Calculated properties

CCSD(T)//ωB97X-D3(BJ) run on gas-phase ion-pair formation e⁻ + InMe3(OH2) → InMe3⁻ + H2O⁺ + e⁻ (remark: not checked against measurements) finished: thermochemical threshold at 0 K = 12.66 eV
ωB97M-V//ωB97X-D3(BJ) run on gas-phase ion-pair formation e⁻ + SiH3(iPr-amd) → SiH3⁻ + iPr-amd⁺ (rearranged) + e⁻, iPr-amd: N,N'-diisopropylacetamidinato (remark: not checked against measurements) finished: thermochemical threshold at 0 K = 7.99 eV